First-principles data

LaFeCuSi2 (space group I-4m2) by DFT-r2SCAN → occupation n_5d per La atom 2.4, normalized first moment of the occupied La 5d projected density of states about E_F -2.72 eV, occupation n_4f per La atom 0.2, normalized first moment of the occupied La 4f projected density of states about E_F -2.07 eV, occupation n_3d per Fe atom 6.8, normalized first moment of the occupied Fe 3d projected density of states about E_F -2.39 eV
Sc2CuAg3 (space group P4mm) by DFT-r2SCAN → average interband contribution to Im(ε) in the 800–2500 nm range 16
BaCa2IrO5 (space group Immm) by DFT-r2SCAN → reflectance trough wavelength 560 nm, reflectance at the dip minimum 11 %
Hg2Se2Br (space group P-1) by r2SCAN+rVV10 → avg. Bader vol. (Hg) 25.2 Å3, avg. Bader vol. (Se) 27.6 Å3, avg. Bader vol. (Br) 34.0 Å3